hexagonal AlNiP (P$\bar{6}$m2), lattice parameters set to MgNiP values by PBEsol+DMFT => largest lasting moment of a d shell in the paramagnet 0.031 μB, largest instantaneous moment of a d shell 0.981 μB, mass enhancement of the quasiparticles 1.123
TiIrZnAl (F-43m), -3% uniaxial strain along [111] by PBEsol+DMFT => largest lasting moment of a d shell in the paramagnet 0.015 μB, largest instantaneous moment of a d shell 1.617 μB